Formula	System	Functional	Remark	Result
pristine NiSi(010) in the Pnma setting with b as the smallest lattice parameter	C atom (bonded to 3 H and Si; one of 2 alike) of intact adsorbed SiMe2Cl2, surface coverage 0.89 nm⁻²	RPBE ΔSCF on r²SCAN+rVV10 geometries	not checked against measurements; the thin slab distorts; the surface is metastable, as it has a lower form; at best metastable, as a reacted form is lower; the hole is probably overscreened in this small cell	core-level C 1s binding-energy shift (relative to C bonded to 3 H and Si in gaseous SiMe2Cl2, after adding the adsorbate-free surface's work function) -0.92 eV
clean m-HfO2(-111)	C atom (in C3H7O; bonded to 3 H and C; one of 2 alike) of the adsorbed product of the step Ti(OiPr)4 → Ti(OiPr)3* + OiPr*, surface coverage 0.76 nm⁻²	HSE06 ΔSCF on r²SCAN+rVV10 geometries	not checked against measurements; the product may have lower forms	core-level C 1s binding-energy shift (relative to C bonded to 3 H and C in gaseous Ti(OiPr)4) -0.62 eV